Computed values

We ran PBEsol + Landauer transport on the Σ43 (335)[1-10] symmetric tilt grain boundary in bcc Ta (remark: the same calculation in r2SCAN missed its lab check; a lower structure may exist; may depend on the cell's size) and found that its area-specific resistance is 0.531 fΩ m², its ⟨R⟩, average electron reflection probability is 48.4 % and its Landauer G/A is 0.9121 ×10¹⁵ S/m². We ran r2SCAN+rVV10 on a (001) superlattice of rutile TiO2 and SnO2 (3 and 3 cation planes in turn, stress-free, space group Amm2, the ideal rutile cell's axes a ≤ b) (remark: not checked against measurements) and found that its lattice parameter a is 4.665 Å, its cell length b is 4.665 Å, its unit cell parameter c is 3.090 Å, its unit-cell volume per formula unit (V/Z) is 33.62 Å3 and its maximum angular distortion of the unit cell from 90° is 0.2 °.